First-principles data

Si, N on a lattice site next to N on a lattice site, charge 0, atom: N with 3 Si at 1.83 Å, part of the defect; HSE06 ΔSCF on r2SCAN geometries (remark: such values missed their lab check; one k-point can split like atoms by about 0.3 eV); N 1s binding energy minus that of nitrogen substituting for silicon in charge state -1 0.64 eV
Si3N4/GaN(1-100), N atom (bonded to 3 Si at 1.72 to 1.80 Å; 1.1 Å into the amorphous Si3N4 from the interface) in a stack; HSE06 ΔSCF (remark: atoms' shifts narrowly missed their lab check; one small model of the interface; includes this model's interface dipole); N 1s CLS vs. mean BE inside GaN -0.84 eV
(111) surface of iridium with 25% of its fcc hollows occupied by oxygen in a 2×2 superstructure, N atom (in C4H12NSi; bonded to 2 C and Si, and to Ir of the surface) of reacted SiMe3(NMe2) (split into C4H12NSi (on Ir and O) and CH3 (on O)), coverage 0.98 per nm²; r2SCAN ΔSCF on r2SCAN+rVV10 geometries (remark: not checked against measurements; other products may be lower); shift in nitrogen 1s binding energy, after adding the work function of the surface without adsorbate, from that of N bonded to 2 C and one Si in N,N-dimethyltrimethylsilylamine vapour 1.23 eV; initial-state shift ΔE_init(N 1s) relative to N bonded to 2 C and Si in a free SiMe3(NMe2) molecule, corrected by adding the work function of the slab without adsorbate 3.86 eV; N 1s XPS shift, final-state part (ref. N bonded to 2 C and 1 Si in SiMe3(NMe2) gas, Φ of adsorbate-free surface added) -2.63 eV
beta-Si3N4, Au interstitial, charge +1, atom: N with 3 Si at 1.77 to 1.78 Å and 1 Au at 2.37 Å, 2.4 Å from the defect; r2SCAN ΔSCF (remark: such values missed their lab check); N 1s binding energy shift with respect to the corresponding site in the pristine bulk 0.90 eV; N 1s core-level binding energy shift relative to the average over N sites in the perfect crystal 1.00 eV; initial-state contribution to the N 1s core-level shift relative to the same site in the perfect crystal 1.34 eV; final-state term of the N 1s CLS (referenced to the equivalent site in the defect-free bulk) -0.44 eV
Ge, Al on a lattice site next to N on a lattice site, at the measured lattice, charge 0, atom: N with 1 Al at 2.01 Å and 3 Ge at 2.11 to 2.12 Å, part of the defect; HSE06 ΔSCF on r2SCAN geometries (remark: such values missed their lab check; one k-point can split like atoms by about 0.3 eV; less sure, as charge may have moved towards the hole); N 1s binding energy minus that of nitrogen substituting for germanium in charge state -1 1.37 eV
c-BN, C atom occupying a B lattice site next to a H interstitial, charge 0, atom: N with 1 H at 1.27 Å and 3 B at 1.47 Å, 1.3 Å from the defect; r2SCAN ΔSCF (remark: such values missed their lab check); N 1s XPS chemical shift relative to the defect-free host -2.26 eV; initial-state contribution to the N 1s core-level shift relative to the perfect crystal -2.35 eV; final-state relaxation contribution to the N 1s BE shift from the perfect-lattice value 0.09 eV
alpha-Al2O3 (space group R-3c), F on O's site next to N on O's site, charge 0, atom: N with 4 Al at 1.83 to 1.88 Å, part of the defect; PBEsol ΔSCF on r2SCAN geometries (remark: such values missed their lab check); N 1s binding energy minus that of nitrogen substituting for oxygen in charge state -1 0.76 eV
clean Rh(111), N atom (in C8H24N4Ta; bonded to 2 C and Ta; N-C 1.44 to 1.46 Å, N-Ta 2.04 Å) of reacted Ta(NMe2)5 (split into C8H24N4Ta (on Rh) and C2H6N (on Rh)), coverage 1.01 per nm²; RPBE ΔSCF on r2SCAN+rVV10 geometries (remark: not checked against measurements; other products may be lower); N 1s BE shift (adsorbate-free surface WF added, ref. avg. of inequivalent N atoms bonded to 2 C and Ta in PDMAT gas) 0.09 eV
sinoite (Si2N2O), F atom occupying an O lattice site next to a H interstitial, charge -2, atom: N with 3 Si at 1.69 to 1.90 Å, 2.4 Å from the defect; HSE06 ΔSCF on r2SCAN geometries (remark: such values missed their lab check); N 1s XPS chemical shift relative to the defect-free host -2.36 eV
amorphous SiO2 surface with OH at an areal density of 4.1 nm⁻², N atom (in C3H9HfNO; bonded to 2 C and Hf) of the adsorbed product of the step (O)2Hf(NEtMe)2* + H2O → (O)2Hf(NEtMe)(OH)* + HNEtMe (earlier: Hf(NEtMe)4 binds at O-H and loses NEtMe as HNEtMe, then the grafted group loses NEtMe as HNEtMe to another O-H), coverage 0.69 per nm²; PBEsol ΔSCF on r2SCAN+rVV10 geometries (remark: not checked against measurements; one small patch, and a learned potential made the glass; the surface is metastable, as it has a lower form; the product may have lower forms); N 1s BE shift with respect to N attached to 2 C and one Hf in gas-phase tetrakis(ethylmethylamino)hafnium 0.58 eV
bare GaN(10-10), N atom (bonded to 2 H and C, and to Ga of the surface; donating an H bond to N) of intact adsorbed aniline, coverage 1.01 per nm²; r2SCAN ΔSCF on r2SCAN+rVV10 geometries (remark: not checked against measurements); N 1s XPS chemical shift vs. N bonded to 2 H and C in gas-phase aniline (C6H5NH2) 0.47 eV; initial-state part of the N 1s shift (relative to N bonded to 2 H and C in gaseous aniline) 2.31 eV; final-state (screening) part of the N 1s shift (relative to N bonded to 2 H and C in gaseous aniline) -1.84 eV
bare MgO(100) surface, N atom (bonded to 2 C and Hf, and to Mg of the surface; N-C 1.46 Å, N-Hf 2.07 Å, N-surface Mg 2.42 Å) of intact adsorbed Hf(NMe2)4, coverage 0.71 per nm²; r2SCAN ΔSCF on r2SCAN+rVV10 geometries (remark: not checked against measurements); N 1s binding energy shift relative to N bonded to 2 C and one Hf in gas-phase TDMAH -0.17 eV; initial-state contribution to the N 1s core-level shift relative to N bonded to 2 C and Hf in gas-phase Hf(NMe2)4 0.69 eV; final-state contribution to the N 1s binding energy shift relative to N bonded to 2 C and Hf in gas-phase Hf(NMe2)4 -0.86 eV
wurtzite AlN (space group P63mc), Al on N's site, charge +2, atom: N with 5 Al at 1.92 to 2.08 Å, 2.1 Å from the defect; PBEsol ΔSCF on r2SCAN geometries (remark: such values missed their lab check); N 1s XPS chemical shift relative to the defect-free host 1.78 eV
clean Ru(0001), N atom (in C6H18N3Ti; bonded to 2 C and Ti) of the adsorbed product of the step Ti(NMe2)4 → Ti(NMe2)3* + NMe2*, coverage 0.99 per nm²; RPBE ΔSCF on r2SCAN+rVV10 geometries (remark: not checked against measurements; the product may have lower forms; the hole is probably overscreened in this small cell); N 1s binding energy shift with respect to N bound to 2 C and one Ti in gas-phase TDMAT (work function of the adsorbate-free surface added) -0.10 eV
SiO2 on the polar faces of GaN, N atom (bonded to 3 Ga at 1.84 Å; 0.0 Å from the defect's centre; 1.0 Å into the GaN from the interface at the N face (000-1) of GaN) at an N dangling bond (backed by three Ga) (charge -1; 1.0 Å into the GaN from the interface at the N face (000-1) of GaN) in a stack; PBEsol ΔSCF on HSE06 geometries (remark: atoms' shifts narrowly missed their lab check; one small model of the interface); N 1s binding energy shift with respect to the same atom without the defect -2.46 eV; initial-state contribution to the N 1s core-level shift relative to the same atom without the defect -2.02 eV; N 1s chemical shift due to final-state effects, relative to the same atom in the defect-free system -0.44 eV
amorphous HfO2 with 6.7 OH per nm², N atom (bonded to 2 C and Hf; one of 2 alike) of intact adsorbed Hf(NMe2)4, coverage 0.84 per nm²; r2SCAN ΔSCF on r2SCAN+rVV10 geometries (remark: not checked against measurements; one small patch, and a learned potential made the glass; at best metastable, as a reacted form is lower; a bond of the surface opens); N 1s binding energy shift relative to N bonded to 2 C and one Hf in gas-phase TDMAH -0.78 eV; initial-state contribution to the N 1s core-level shift relative to N bonded to 2 C and Hf in gas-phase Hf(NMe2)4 -0.04 eV; final-state contribution to the N 1s binding energy shift relative to N bonded to 2 C and Hf in gas-phase Hf(NMe2)4 -0.74 eV
amorphous InGaZnO4 surface with OH at an areal density of 6.9 nm⁻², N atom (bonded to 2 C and Ta; one of 2 alike) of intact adsorbed Ta(NMe2)5, coverage 0.86 per nm²; HSE06 ΔSCF on r2SCAN+rVV10 geometries (remark: not checked against measurements; one small patch, and a learned potential made the glass; the surface is metastable, as it has a lower form; at best metastable, as a reacted form is lower); core-level N 1s binding-energy shift (relative to N bonded to 2 C and Ta in gaseous Ta(NMe2)5, 1.44, 1.45 and 2.03 Å from its heavy neighbours) -0.61 eV
bare RuAl(110) surface, N atom (bonded to H, and to Al and 2 Ru of the surface) of intact adsorbed NH, coverage 1.00 per nm²; r2SCAN ΔSCF on r2SCAN+rVV10 geometries (remark: not checked against measurements); N 1s binding energy shift relative to N bonded to 3 H in gas-phase NH3, with the work function of the adsorbate-free surface added -3.67 eV; initial-state N 1s binding energy shift (vs. N bound to 3 H in gaseous NH3, work function of the adsorbate-free surface added) 1.56 eV; relaxation contribution to the N 1s chemical shift relative to N bonded to 3 H in the free NH3 molecule, after addition of the adsorbate-free substrate's work function -5.23 eV
adsorbate-free hexagonal La2O3(0001), N atom (in C2H6N; bonded to 2 C, and to 2 La of the surface) of the adsorbed product of the step SiMe3(NMe2) → SiMe3* + NMe2*, coverage 0.83 per nm²; r2SCAN ΔSCF on r2SCAN+rVV10 geometries (remark: not checked against measurements; the product may have lower forms; a little less sure, as it converged slowly); N 1s core-level shift (CLS) from the N site with 2 C and one Si as nearest neighbors in an isolated DMATMS molecule -2.12 eV; core-hole screening contribution to the N 1s BE shift with respect to N bonded to 2 C and one Si in the free Me3SiNMe2 molecule -1.64 eV
pseudomorphic Al0.25Ga0.75N/GaN(0001), N atom (bonded to 4 Ga at 1.94 to 1.96 Å; 5.0 Å from the defect's centre; 1.0 Å into the GaN from the interface at the N face (000-1) of GaN) at interstitial H (charge -1; 0.3 Å into the Al0.25Ga0.75N from the interface at the N face (000-1) of GaN) in a stack; r2SCAN ΔSCF on HSE06 geometries (remark: atoms' shifts narrowly missed their lab check; one small model of the interface; the alloy is an ordered stand-in); E_B(N 1s) − ⟨E_B⟩(N 1s inside defect-free GaN) -0.32 eV
(-111)-oriented monoclinic ZrO2 after surface hydroxylation (4.5 × 10¹⁴ OH/cm² in bridging sites), N atom (in C12H33HfN4; bonded to 2 C and Hf; one of 2 alike) of reacted Hf(NEtMe)4 (turned into C12H33HfN4 (with H from the slab, on O and Zr)), coverage 0.75 per nm²; HSE06 ΔSCF on r2SCAN+rVV10 geometries (remark: not checked against measurements; other products may be lower); N 1s BE shift with respect to N attached to 2 C and one Hf in gas-phase tetrakis(ethylmethylamino)hafnium -0.52 eV
bare W(110), N atom (bonded to N, and to 3 W of the surface; one of 2 alike) of intact adsorbed N2, coverage 0.88 per nm²; PBEsol ΔSCF on r2SCAN+rVV10 geometries (remark: not checked against measurements); ΔBE(N 1s) relative to N-bonded N in N2 gas, after adding the adsorbate-free surface work function Φ -6.20 eV
bare TiN(100) surface, N atom (bonded to 2 C and Ta, and to Ti of the surface; one of 3 alike) of intact adsorbed Ta(NMe2)5, coverage 0.86 per nm²; RPBE ΔSCF on r2SCAN+rVV10 geometries (remark: not checked against measurements); core-level N 1s binding-energy shift (relative to N bonded to 2 C and Ta in gaseous Ta(NMe2)5, 1.44, 1.45 and 2.03 Å from its heavy neighbours, after adding the adsorbate-free surface's work function) -1.21 eV
bare CoSi2(111), ending in a Si-Co-Si trilayer, N atom (in C8H24N4Ta; bonded to 2 C and Ta; one of 3 alike) of reacted Ta(NMe2)5 (split into C8H24N4Ta (on Co and Si) and C2H6N (on Si)), coverage 0.91 per nm²; r2SCAN ΔSCF on r2SCAN+rVV10 geometries (remark: not checked against measurements; other products may be lower); N 1s BE shift (adsorbate-free surface WF added, ref. avg. of inequivalent N atoms bonded to 2 C and Ta in PDMAT gas) 0.43 eV; initial-state part of the N 1s shift (relative to N bonded to 2 C and Ta in gaseous Ta(NMe2)5, the mean over its unlike such atoms, after adding the adsorbate-free surface's work function) 2.56 eV; final-state (screening) part of the N 1s shift (relative to N bonded to 2 C and Ta in gaseous Ta(NMe2)5, the mean over its unlike such atoms, after adding the adsorbate-free surface's work function) -2.13 eV
bare NiAl(110) surface, N atom (bonded to 2 C and Hf, and to Al of the surface; one of 2 alike) of intact adsorbed Hf(NMe2)4, coverage 1.08 per nm²; RPBE ΔSCF on r2SCAN+rVV10 geometries (remark: not checked against measurements); BE(N 1s) + Φ(adsorbate-free surface) − BE(N 1s, N bonded to 2 C and Hf in Hf(NMe2)4 gas) -0.09 eV
Si3N4/Al0.25Ga0.75N stack with interfaces on the polar Al0.25Ga0.75N faces, N atom (bonded to 3 Si at 1.71 to 1.80 Å; 0.0 Å from the defect's centre; 3.2 Å into the amorphous Si3N4 from the interface at the metal face (0001) of Al0.25Ga0.75N) at an N dangling bond (backed by two Si) (charge -1; 3.2 Å into the amorphous Si3N4 from the interface at the metal face (0001) of Al0.25Ga0.75N) in a stack; PBEsol ΔSCF on HSE06 geometries (remark: atoms' shifts narrowly missed their lab check; one small model of the interface; the defect has rebonded away from its first site; includes this model's interface dipole); E_B(N 1s) − ⟨E_B⟩(N 1s inside defect-free Al0.25Ga0.75N) -0.72 eV; initial-state (IS) core-level shift ΔE_IS of N 1s, with the mean binding energy inside the defect-free Al0.25Ga0.75N taken as zero -1.44 eV; core-hole screening term in the nitrogen 1s photoemission shift from the mean line inside the Al0.25Ga0.75N before the defect is introduced 0.72 eV
pristine C54 TiSi2(001), N atom (in C2H6N; bonded to 2 C, and to Ti of the surface; one of 2 alike) of reacted Sn(NMe2)4 (split into C2H6NSn (on Si and Ti), 2 × C2H6N (on Ti) and C2H6N (on Si)), coverage 0.64 per nm²; PBEsol ΔSCF on r2SCAN+rVV10 geometries (remark: not checked against measurements; the thin slab distorts; the surface is metastable, as it has a lower form; other products may be lower); ΔBE(N 1s) relative to N bound to 2 C and Sn in TDMASn vapor after adding the pre-adsorption work function φ -1.65 eV
Si(001)–Si3N4 interface, N atom (bonded to 3 Si at 1.70 to 1.72 Å; 2.6 Å from the defect's centre; 2.1 Å into the amorphous Si3N4 from the interface) at interstitial H (charge -1; 1.1 Å into the amorphous Si3N4 from the interface) in a stack; r2SCAN ΔSCF on HSE06 geometries (remark: atoms' shifts narrowly missed their lab check; one small model of the interface); N 1s binding energy shift with respect to the same atom without the defect -0.45 eV
clean Mo(110), N atom (bonded to 3 Si, and to Mo of the surface) of intact adsorbed trisilylamine, coverage 0.89 per nm²; r2SCAN ΔSCF on r2SCAN+rVV10 geometries (remark: not checked against measurements; partly dissociated, with a bond stretched by over 18%; at best metastable, as a reacted form is lower); N 1s binding energy shift relative to N bonded to 3 Si in gas-phase SiH3(NSi2H6), with the work function of the adsorbate-free surface added -1.87 eV; initial-state N 1s binding energy shift (vs. N bound to 3 Si in gaseous SiH3(NSi2H6), work function of the adsorbate-free surface added) 1.14 eV; relaxation contribution to the N 1s chemical shift relative to N bonded to 3 Si in the free SiH3(NSi2H6) molecule, after addition of the adsorbate-free substrate's work function -3.01 eV
clean Co(0001), N atom (in C2H6N; bonded to 2 C, and to 2 Co of the surface) of the adsorbed product of the step SiMe3* → SiMe2* + Me* (earlier: SiMe3(NMe2) dissociates at its bond to NMe2), coverage 1.19 per nm²; r2SCAN ΔSCF on r2SCAN+rVV10 geometries (remark: not checked against measurements; the product may have lower forms); shift in nitrogen 1s binding energy, after adding the work function of the surface without adsorbate, from that of N bonded to 2 C and one Si in N,N-dimethyltrimethylsilylamine vapour -0.79 eV; initial-state shift ΔE_init(N 1s) relative to N bonded to 2 C and Si in a free SiMe3(NMe2) molecule, corrected by adding the work function of the slab without adsorbate 2.33 eV; N 1s XPS shift, final-state part (ref. N bonded to 2 C and 1 Si in SiMe3(NMe2) gas, Φ of adsorbate-free surface added) -3.12 eV
amorphous Ta2O5 with 4.7 OH per nm², N atom (in C6H18N3Ti; bonded to 2 C and Ti; accepting an H bond from O; one of 3 alike) of the adsorbed product of the step O-H* + Ti(NMe2)4 → O-Ti(NMe2)3* + HNMe2, coverage 0.79 per nm²; PBEsol ΔSCF on r2SCAN+rVV10 geometries (remark: not checked against measurements; one small patch, and a learned potential made the glass; the surface is metastable, as it has a lower form; the product may have lower forms); N 1s BE shift (ref. N bonded to 2 C and Ti in TDMAT gas) -0.53 eV
Si(001)–Si4O5N2 interface, N atom (bonded to 1 H at 1.03 Å and 3 Si at 1.78 to 1.84 Å; bonded to the added H; 4.0 Å into the amorphous Si4O5N2 from the interface) at interstitial H (charge +1; 4.9 Å into the amorphous Si4O5N2 from the interface) in a stack; r2SCAN ΔSCF on HSE06 geometries (remark: atoms' shifts narrowly missed their lab check; one small model of the interface); N 1s binding energy shift with respect to the same atom without the defect 3.23 eV